Within PBE, Fe2KAs2(1 0 1) (space group I4/mmm) (thickness t = 7.1 Å) (remark: doubtful: it includes the strain energy of another functional's geometry) is found to have a surface energy of 0.84 J/m².